When a Cd atom occupying an Ag lattice site (CdAg) (5-fold site) in Al₄InAg₃La₂ (space group No. 115) (1 out of 12) is calculated with r2SCAN+SOC (remark: doubtful: it includes the strain energy of another functional's geometry), the ΔE_sub is 0.15 eV.
We ran PET-OMat-S (machine-learned potential) on a Pb atom occupying an In lattice site (PbIn) (6-fold site) in In₃Ni (space group No. 136) (1 out of 24) and found that its ΔE_sub is 0.42 eV.
We ran r2SCAN on a Zn atom occupying a Cu lattice site (ZnCu) in Cu₂LaSb₂S₂O₄ (space group No. 69) (1 out of 6) (remark: doubtful: it includes the strain energy of another functional's geometry) and found that its ΔE_sub is -1.03 eV.
When a Cl atom occupying a Se lattice site (ClSe) in ZnBeSe₂ (space group No. 115) (1 out of 16) is calculated with r2SCAN+rVV10, the ΔE_sub is 1.99 eV.
We ran PET-OMAD-S (machine-learned potential) on Sn substituting for Ga in GaAl5Sb6 (space group R3) (1 in 4) and found that its ΔE_sub is 0.35 eV.
We ran HSE06 on a P atom occupying a N lattice site (PN) (site 1 of 2) in Zr₃CN₂ (space group No. 187) (1 out of 12) and found that its ΔE_sub is 2.71 eV.
When N substituting for S (site 1 of 2) in Nb2S (space group C2/m) (1 in 12) is calculated with r2SCAN+SOC (remark: doubtful: it includes the strain energy of another functional's geometry), the ΔE_sub is 1.49 eV.
We ran WC on a Se atom occupying an O lattice site (SeO) (site 4 of 4) in ZnLa₂O₄ (space group No. 2) (1 out of 16) (remark: doubtful: it includes the strain energy of another functional's geometry) and found that its ΔE_sub is 2.59 eV.
When an In atom occupying a Ga lattice site (InGa) in GaPt₅Mg (space group No. 123) (1 out of 4) is calculated with PBEsol, the ΔE_sub is 1.05 eV.
We ran PBEsol on an Ag atom occupying an In lattice site (AgIn) in In₃Pd₃Mg (space group No. 166) (1 out of 12) (remark: doubtful) and found that its ΔE_sub is 0.41 eV.
When a Bi atom occupying a Te lattice site (BiTe) in MoWSe₃Te (space group No. 164) (1 out of 8) is calculated with rVV10, the ΔE_sub is 1.39 eV.
We ran r2SCAN on a Bi atom occupying a Sb lattice site (BiSb) in PbHgNaSb (space group No. 216) (1 out of 8) and found that its ΔE_sub is -0.01 eV.